According to RPBE on r2SCAN geometries, Si at an Ta site in a-Ni₅₀Ta₅₀ (mean across local environments, one per site) (remark: the same calculation in r2SCAN missed its lab check; a learned potential made the glass; some hops differ from the host atom's; only 2 sites gave a value; sites were chosen for an easy hop of the host's atom) has an activation energy of the vacancy hop relative to that of Ta itself (difference in barriers minus vacancy binding) of 0.42 eV.

According to PBEsol on r2SCAN geometries, Au at an Ta site in a-Ir₄₅Ta₅₅ (mean across local environments, one per site) (remark: the same calculation in r2SCAN missed its lab check; a learned potential made the glass; only 1 site gave a value; sites were chosen for an easy hop of the host's atom) has an activation energy of the vacancy hop relative to that of Ta itself (difference in barriers minus vacancy binding) of -0.56 eV.